{"compound": "Sr6In2O", "space_group": "Fm-3m, #225", "method": "r2SCAN meta-GGA", "a-axis length [Å]": 10.68, "density ρ [g/cm³]": 4.209, "mean distance to the closest neighbouring atom [Å]": 2.841, "min. Sr–1NN distance [Å]": 2.574, "largest Sr–ligand distance in the first coordination shell [Å]": 2.574}
{"compound": "CaAsF", "space_group": "Cmcm, #63", "method": "SevenNet-l3i5 (machine-learned potential)", "remark": "doubtful: it relaxed to a cell whose proportions differ from the given one's by over 8%", "volume per atom [Å³/atom]": 18.1}
{"compound": "ZrTi3Co2Ni2Ge4", "space_group": "Pm", "system": "at 3 GPa", "method": "SevenNet-l3i5 (machine-learned potential)", "volume per atom [Å³/atom]": 14.1}
{"compound": "Co4Ni", "space_group": "Immm, #71", "system": "ε_biax = -0.8% in the (100) plane", "method": "r2SCAN meta-GGA", "total magnetic moment per atom [μB per atom]": 1.59}